Simulation summary

Task: estimate the DFT (r2SCAN) result for CsTl3(SeO3)2 (P-3).
Answer: formation energy -1.0 eV/atom

Task: estimate the DFT (r2SCAN) result for Ir2TaW (P4/mmm).
Answer: color coordinate L* 78, redness (a*) -3, yellowness (b*) -2 and chroma in the CIE L*a*b* colour space 4